Calculated properties

SCAN run on Bi2 Ca4 Sb1 (space group #122), neutral Sb on the Bi site, 28-atom cell, from the pure elements (remark: doubtful: it includes the strain energy of another functional's geometry) finished: E_f = -0.3 eV
r²SCAN run on Pd1 Ru5 Zr6 (space group #71) finished: enthalpy of formation = -0.7 eV/atom
HISS run on Na1 S1 Se1 Y1 (space group #160), (11-20) surface plane, 4.0 Å film finished: calculated energy gap = 4.2 eV
optB88-vdW run on Br6 Cd1 Cs1 Y1 (space group #149), (11-20) surface plane, 7.2 Å film finished: calculated direct band gap = 3.288 eV
PBEsol run on y-yttrium pyrosilicate, W replacing Y, 1 in 8 finished: calculated E_gap (HOMO-LUMO) = 1.346 eV
rev-vdW-DF2 run on titanium triselenide (space group #11) finished: N(E) within ~0.4 eV of EF = 0.257 states/eV per atom
LDA run on Pt3 Rh1 (space group #123) finished: N(E) within ~0.2 eV of EF = 1.853 states/eV per atom, Fermi velocity averaged over the Fermi surface = 3.323 10⁵ m/s
r²SCAN-L run on ordered Cd0.625Zn0.375S0.375Se0.625 (space group #156), Te replacing S (site 1 of 3), 1 in 9 finished: calculated max. energy gap near EF = 0.911 eV, calculated E_gap (HOMO-LUMO) = 0.911 eV